Computed values

Formula	Space group	Case	Functional	Remark	Result
KInSe	Cmcm	-	PET-MAD-S 1.6 (machine-learned potential)	-	E_form -0.99 eV atom⁻¹
cesium potassium silver carbide CsK2Ag3C6	C2/m	-	PBEsol	-	mean atomic volume 25.7 Å³ per atom
Sr3V2O8	R-3m	+3% biaxial strain in the (0001) plane, other dimensions held	PBEsol	doubtful	directionally averaged hole effective mass (harmonic mean) 2.196 mₑ
cesium rubidium chromium fluoride Cs2RbCrF6	Fm-3m	-	r²SCAN+rVV10	-	net magnetization 0.30 Bohr magnetons per atom
potassium calcium fluoride K3Ca2F7	I4/mmm	-	PBEsol	-	50th-percentile optical transition energy 13.45 eV
CrNi3S6	R-3	on the lattice of CrMn3S6	N12	-	net magnetization 0.15 Bohr magnetons per atom
ordered Hf2.5Ti0.5Rh2	P4/mmm	-	rSCAN	doubtful: it includes the strain energy of another functional's geometry	E_form -0.74 eV atom⁻¹
PdWS2Se2	C2/m	-	PET-OMat-S (machine-learned potential)	doubtful: it includes the strain energy of another functional's geometry	E_form -0.25 eV atom⁻¹